First-principles data

Within DFT (r2SCAN), ZnRuO4 in P2/c, no. 13 is found to have a density of 6.01 g cm⁻³, a formation energy with respect to competing phases of 45 meV atom⁻¹ and a cohesive energy per atom of 4.31 eV per atom. Ti6Ga2C in Fm-3m, no. 225 was studied in DFT (r2SCAN), where its max. atomic moment equals 0.27 Bohr magnetons, its saturation magnetic polarisation J_s equals 0.26 T, its spin polarization ratio at the Fermi energy (absolute value) equals 10 % and its magnetic energy difference ΔE = E_other − E_FM (lowest-energy other order) equals 9 meV per magnetic atom.